monoclinic Mg4S2SeTe (space group Cm) by PBEsol+D3(BJ) → heat of formation -1.22 eV per atom
tetragonal Sc2MnAgC (space group P4/mmm), under uniaxial strain of +1.5% in the [001] direction, other dimensions fixed by DFT-HSE06 → theoretical E_g 0.00 eV
CaLaAuNi (space group Amm2), on the lattice of CaLaIrNi by DFT-PBEsol → density of states N(E) averaged over approximately E_F ± 0.2 eV 0.740 states/eV per atom, average Fermi velocity 3.577 10⁵ m/s
trigonal Sn2TeS6 (space group P-31m) by rVV10 → electron band mass 0.51 m_e
orthorhombic Rh3AsP (space group I2_12_12_1), (100)-plane biaxial strain: +2.4% by PET-OMat-S (machine-learned potential) (remark: without LO-TO splitting) → highest-frequency Γ mode without LO–TO splitting 359 cm⁻¹
monoclinic InGaAl2P4 (space group Cm), (001)-plane biaxial strain: -4.5% by DFT-PBEsol (remark: doubtful) → average electronic part of the relative permittivity 9.524, n_∞ (orientational average) 3.086
monoclinic SrCaCd4Se6 (space group C2) by DFT-PBEsol (remark: doubtful) → directionally averaged hole effective mass (harmonic mean) 0.430 m_e
TaRh (space group P21/m) by M06-SX → density of states N(E) averaged over approximately E_F ± 0.2 eV 0.402 states/eV per atom, average Fermi velocity 7.507 10⁵ m/s
SiGeO4 (space group Cc), +1.6% biaxial strain in the (001) plane by DFT-HSE06 → theoretical E_g 6.60 eV
Ba4P2IBr (space group P2/m) by DFT-r2SCAN → minimum optical phonon frequency ω_min at the Γ point (imaginary modes negative) 49.13 cm⁻¹, average electronic part of the relative permittivity 5.108, n_∞ (orientational average) 2.260
tetragonal Mg2ScSn (space group P4/mmm), 2 GPa by DFT-HSE06 → average volume per atom 21.0 Å³/atom
CaLuRh2 (space group P4/mmm) by PET-OMat-S (machine-learned potential) → incompressibility 83 GPa
monoclinic CsRb3Au2Bi2 (space group Pm) by DFT-r2SCAN → heat of formation -0.53 eV per atom
orthorhombic CaO2 (space group Pna2_1), (001) plane strained biaxially by -3%, remaining dimensions unchanged by DFT-PBEsol → minimum optical phonon frequency ω_min at the Γ point (imaginary modes negative) 132.1 cm⁻¹, average electronic part of the relative permittivity 3.600, n_∞ (orientational average) 1.897; vs observed: unstrained CaO2 (tetragonal, I4/mmm): refractive index 1.895 (at 589 nm)
hexagonal Zr3AuAl3Si2 (space group P-62m) by DFT-HSE06 → theoretical E_g 0.00 eV
cubic Ti4Pt4SnSi3 (space group P-43m) by TM → directionally averaged hole effective mass (harmonic mean) 0.740 m_e, energy relative to the composition-weighted average of TiPtSn and TiPtSi in their F-43m forms 21.26 meV/atom